NaCl-type lithium bromide, neutral lithium vacancy, 54-atom host supercell, Li-rich regime / DFT (PBE) / E_f 3.98 eV
In3P2As [P3m1], neutral indium vacancy (next to 4 P), pure-element reservoirs, 24-atom supercell / MACE-MPA-0 (machine-learned potential) / E_f 3.07 eV
SnSiGe2 [Pm], neutral Ge vacancy (site 1 of 6), 24-atom cell, from the pure elements / PW91 (remark: doubtful: it includes the strain energy of another functional's geometry) / E_f 0.83 eV
TaV4Mo [F-43m], neutral molybdenum on the tantalum site, pure-element reservoirs, 24-atom supercell / DFT (r2SCAN) (remark: doubtful: it includes the strain energy of another functional's geometry) / E_f 0.51 eV
MoSi3C4 [Cm], neutral Si vacancy (site 3 of 6), 32-atom cell, from the pure elements / MACE-MPA-0 (machine-learned potential) / E_f 4.85 eV
Ga2Al3As4Sb [Cm], neutral As vacancy (site 1 of 4), 30-atom cell, from the pure elements / DFT-LDA (remark: doubtful: it includes the strain energy of another functional's geometry) / E_f 3.46 eV
GeSi2O6 [C2], neutral Si interstitial, 36-atom cell, from the pure elements / MACE-MPA-0 (machine-learned potential) / E_f 1.60 eV
K2PtF6 (potassium hexafluoroplatinate(IV)) [P-3], neutral interstitial hydrogen atom, pure-element reservoirs, 27-atom supercell / DFT (r2SCAN) (remark: doubtful: it includes the strain energy of another functional's geometry) / E_f 0.29 eV